First-principles data

α-cristobalite SiO2(101) with 4.9 NH2 per nm², reaction N-H* + BCl3 → N-BCl2* + HCl (first ligand exchange), 1.63 nm² cell
functional: r2SCAN+rVV10
remark: the surface is metastable, as it has a lower form
net change over the step in the simulation cell's out-of-plane dipole (positive outwards, initial surface to final surface, any gas-phase product removed): -0.52 e Å

indium zinc oxide (amorphous, 2 In per 1 Zn), O atom (neighbours In at 2.09 Å (which has 5 O), In at 2.17 Å (5 O), In at 2.19 Å (6 O), In at 2.35 Å (6 O)), defect-free, quenched sample 7, 1 eV broadening, energy scale calibrated to ZnO's measured peak
functional: r2SCAN with half a core hole
remark: not checked against measurements; a learned potential made the glass
O K-edge σ_abs at peak 1 of 2: 1.33 Mb
O K-edge absorption cross section at the 2nd of 2 peaks: 0.88 Mb

ZrSi2 (Cmcm), migration of the sodium interstitial, axes c < a < b
functional: RPBE on r2SCAN geometries
remark: not checked against measurements
diffusion barrier along [001]: 0.99 eV
activation energy for migration within the (010) plane: 1.04 eV
upper bound on the barrier to 3D long-range migration, Em: 3.21 eV
formation energy of the highest transition state for Na migration, referenced to bulk Na: 5.40 eV

amorphous In-Zn oxide (In:Zn = 1:3), O atom (bonded to 2 In and 2 Zn; to 1 In and 2 Zn without the defect; 3.90 Å from the defect) at an O vacancy holding two H (charge +2; as one H on metal and a hydroxyl; the missing O was bonded to 1 In and 3 Zn; nearest metals In at 1.9 Å, Zn at 2.2 Å, Zn at 2.2 Å, Zn at 2.3 Å and In at 3.3 Å)
functional: HSE06 on r2SCAN geometries
remark: such values missed their lab check; a learned potential made the glass
NQCC C_Q for ¹⁷O: -1.90 MHz

α-Al2O3 (R-3c), Mn on Al's site, charge 0, spin 2, about C1 symmetry, nucleus: Al with 6 O at 1.85 to 1.97 Å, 2.81 Å from the atom with the most spin
functional: DD-PBE0 on HSE06 geometries
remark: the isotropic part lacks core polarization
²⁷Al isotropic hyperfine coupling constant: 2.35 MHz
²⁷Al dipolar hyperfine coupling b (A∥ = a_iso + 2b): 0.92 MHz

Y/Cl co-substituted tetragonal ZrO2 of space group P42/nmc, with Y on 3.12% of cation sites and Cl on 1.56% of anion sites, stress-free, one quasi-random Zr31YO63Cl cell
functional: PBEsol
remark: the same calculation in r2SCAN+rVV10 missed its lab check
energy relative to the polar orthorhombic Pca2_1 phase: 34.7 meV per formula unit

β-Si3N4, C_N–H_i, on the N site with 3 Si neighbours at a mean 1.73 Å, net spin 0 μB at charge +2 and 1 μB at charge +1, in a metastable form at charge +1
functional: DD-r2SCAN
remark: a lower electronic state was found; one charge is never the lowest (negative U); the pair isn't bound at some charges; one vibration describes it poorly; such values missed their lab check
Huang–Rhys factor in charge state +2, starting from the geometry of charge state +1: 20
effective vibrational energy ħΩ of the charge +2 state along the +2/+1 configuration coordinate: 67 meV
Huang–Rhys factor in charge state +1, starting from the geometry of charge state +2: 71
effective vibrational energy ħΩ of the charge +1 state along the +2/+1 configuration coordinate: 48 meV
photoluminescence linewidth at 0 K for recombination of a conduction-band electron with the defect in charge state +2: 0.86 eV

gallium zinc oxide (amorphous, 2 Ga per 1 Zn), O atom (bonded to 2 Ga and 2 Zn; 2.67 Å from the defect) at interstitial H (charge -1; as H on metal; nearest metals Ga at 1.6 Å, Zn at 1.9 Å, Ga at 3.0 Å, Ga at 3.3 Å and Ga at 3.6 Å)
functional: HSE06 on r2SCAN geometries
remark: such values missed their lab check; a learned potential made the glass; usually not the lowest form at this charge; includes a lasting rearrangement of the glass
NQCC C_Q for ¹⁷O: 4.09 MHz

GaN, As_N–Mn_Ga, charge -1, spin 5/2, about C3v symmetry, nucleus: Ga with 4 N at 1.90 to 1.99 Å, 2.84 Å from the atom with the most spin, mean of 3 alike
functional: PBEsol on HSE06 geometries
remark: the isotropic part lacks core polarization
isotropic hf interaction constant a of ⁶⁹Ga: 3.35 MHz
⁶⁹Ga anisotropic hyperfine parameter b (A∥ = a + 2b): -0.61 MHz

4H-SiC (P63mc), C on Si's site next to Mg on Si's site, 4H polytype, charge -2, on the Si site with 4 C at 1.88 to 1.89 Å, atom: C with 4 C at 1.59 to 1.71 Å, part of the defect
functional: HSE06 ΔSCF on r2SCAN geometries
remark: such values missed their lab check
C 1s BE shift referenced to the mean over C sites in the pristine host: 2.55 eV

SrF2(111), reaction Sr* + TMEDA(g) → Sr(TMEDA)* (TMEDA = tetramethylethylenediamine) at a top Sr atom (originally bonded to 7 F), 1.29 nm² cell
functional: HSE06-D3(BJ)//r2SCAN+rVV10
remark: not checked against measurements
reaction energy for uptake of the ligand: -1.10 eV

(111) face of bare silver, ordered monolayer of the amine C10H6F17N (R-NH2 → RNH2*, R = 1H,1H,2H,2H-perfluorodecyl), 2.78 molecules per nm², 1 per cell
functional: rev-vdW-DF2
remark: this kind of calculation missed its lab check; such changes were mostly too negative
work function change upon coating: -0.95 eV

β-Ga2O3 (C2/m), Ir on Ga's site, in its lowest form at each charge
functional: DD-r2SCAN
remark: the supercell may bias an open shell's anisotropy; not checked against measurements
formation energy shift per percent of tensile biaxial (001) strain, q = +1, at EF = EV: -46 meV/%
strain derivative of the defect formation energy under uniaxial tension along [100], charge state +1, Fermi level at the VBM: 5 meV/%

SiH2I adsorbed on I-precovered (5.2 nm⁻²) Si-terminated NbSi2(10-12), 1.53 nm² cell
functional: optB88-vdW//rev-vdW-DF2
remark: the same calculation in rev-vdW-DF2 missed its lab check on clean surfaces; the surface itself rearranges; an adsorbed state may be short-lived
ΔEf (vs. SiH4(g), HI(g), H2(g)): -1.49 eV

first transition state in the aqueous cleavage of the Si-O bond of Si(OSiH3)2(O⁻)-OSiH3 (a cluster model of SiO2 in an alkali) by F⁻, 3 further explicit waters, etchant at 1 mol/L, associative path; at this point: Si-F forms
functional: ωB97M-V/SMD//B3LYP-D4
remark: continuum solvation is poor at so high a charge
Wiberg bond index of the Si–O bond to the leaving group: 0.55
IAO charge on the central Si atom: 1.83 e
leaving-oxygen IAO charge: -1.03 e
Wiberg index of the developing Si···F bond: 0.25

M-phase (P21/c) ZrO2 (001) film with 6 layers of metal ions and vacuum on both sides, 2×1 cell, bare, doped with 2 Al for Zr and 1 O vacancy per 54 Å² cell, dopants in the middle layers
functional: r2SCAN+rVV10
remark: not checked against measurements; the doped film is only metastable; the k-mesh can miss a band edge
ionisation energy (mean of both faces): 8.21 eV
EA (average of both surfaces): 3.91 eV
computed Eg (counting any surface states): 4.30 eV